Calculated properties

At the r2SCAN meta-GGA level, the C40 titanium disilicide (0001) surface shows a work function of 3.8 eV. In the lab, TiSi2 (Fddd) shows a work function of 3.95 eV.
According to r2SCAN meta-GGA, the orthorhombic Mo$_{4}$W$_{4}$V (100) surface [Fmmm, orthorhombic] has a work function of 4.7 eV.
At the r2SCAN+rVV10 level, the trigonal Mo$_{2}$Ti (12-31) surface [P-3m1, trigonal] shows a work function of 3.9 eV.
According to r2SCAN meta-GGA, the monoclinic NbKS$_{2}$ (10-1) surface [P2$_{1}$/m, monoclinic] has a work function of 2.9 eV.
According to r2SCAN+rVV10, the tetragonal Al$_{2}$MgSc (113) surface [P4$_{2}$/mmc, tetragonal] has a work function of 3.9 eV.
According to r2SCAN meta-GGA, the (001) surface of FeCo2Ni3Pt3 [C2] has a work function of 5.1 eV.
At the r2SCAN meta-GGA level, the orthorhombic Mo$_{2}$W$_{2}$Ta$_{5}$B$_{2}$ (111) surface [Cmmm, orthorhombic] shows a work function of 4.6 eV.
At the r2SCAN meta-GGA level, the L12 Fe$_{3}$Ge (110) surface shows a work function of 4.0 eV.
At the r2SCAN meta-GGA level, the hexagonal Al$_{3}$IrHf$_{2}$ (21-30) surface [P6$_{3}$/mmc, hexagonal] shows a work function of 4.0 eV.
According to r2SCAN meta-GGA, the rhombohedral Pt$_{6}$Co$_{7}$ (10-11) surface [R-3m, rhombohedral] has a work function of 4.9 eV.
At the r2SCAN meta-GGA level, the CrB-type YGe (101) surface shows a work function of 3.6 eV.
At the r2SCAN meta-GGA level, the hexagonal Au$_{4}$BaK (11-24) surface [P6/mmm, hexagonal] shows a work function of 3.2 eV.
At the r2SCAN meta-GGA level, the (221) surface of CoPt3 [Pm-3m] shows a work function of 5.1 eV.
At the r2SCAN meta-GGA level, the orthorhombic Lu$_{4}$Sb$_{3}$Se (201) surface [Cmmm, orthorhombic] shows a work function of 3.5 eV.
At the GGA-PBEsol level, the monoclinic Ni$_{5}$CuS$_{4}$ (100) surface [C2, monoclinic] (non-spin-polarized) shows a work function of 4.7 eV.
At the r2SCAN meta-GGA level, the (10-16) surface of Ti4GeB4N [P63/mmc] shows a work function of 4.0 eV.
At the r2SCAN meta-GGA level, the (211) surface of Ca3ZnO [Pm-3m] shows a work function of 2.8 eV.
According to r2SCAN meta-GGA, the tetragonal SnCuPd$_{2}$ (112) surface [P4/mmm, tetragonal] has a work function of 4.5 eV.
According to r2SCAN meta-GGA, the hexagonal Nb$_{4}$SiC$_{3}$ (10-12) surface [P6$_{3}$/mmc, hexagonal] has a work function of 3.6 eV.
According to r2SCAN meta-GGA, the (110) surface of Ni3Ge [I4/mmm] (no spin) has a work function of 4.7 eV.
At the r2SCAN meta-GGA level, the (311) surface of PtBe2Al [Fm-3m] shows a work function of 4.5 eV.
At the r2SCAN meta-GGA level, the tetragonal osmium dioxide (210) surface [P4$_{2}$/mnm, tetragonal] shows a work function of 5.7 eV.
At the r2SCAN meta-GGA level, the orthorhombic NiCo (011) surface [Pmma, orthorhombic] shows a work function of 4.8 eV.
According to GGA-PBEsol, the tetragonal TcTi$_{3}$O (001) surface [P4/nmm, tetragonal] has a work function of 2.5 eV.